We ran r2SCAN on Ag migration by the vacancy mechanism in Ru (P63/mmc) (on Ru's site, paired with a vacancy of Ru) and found that its Bader charge of Ag (at the transition state) is -0.11 e, its magnetic moment of Ag (at the transition state) is 0.0 μB, its relaxation volume (at the transition state) is 1.8 Å³ and its shortest Ag-Ru distance (at the transition state) is 2.66 Å.
When Ag migration by the vacancy mechanism in WC (P-6m2) (on C's site, paired with a vacancy of C) is calculated with r2SCAN, the Bader charge of Ag (in the lowest state) is -0.39 e, the magnetic moment of Ag (in the lowest state) is 0.0 μB, the relaxation volume (in the lowest state) is 12.8 Å³, the shortest Ag-W distance (in the lowest state) is 2.38 Å and the shortest Ag-C distance (in the lowest state) is 2.50 Å.